Simulation summary

NbAu (space group Pm-3m) by MACE-MPA-0 (machine-learned potential) => energy of mixing from Nb and Au in the Im-3m structure 111.3 meV/atom